Calculated properties

interstitially incorporated Ti in amorphous Ga2O3, in charge state +4, mean value across supercells
functional: RPA on r²SCAN's orbitals
remark: not checked against measurements; a learned potential made the glass; a lower path may be missing; from 1 of 2 cells
change from r2SCAN in the barrier to migrate 10 Å from its lowest site: 0.18 eV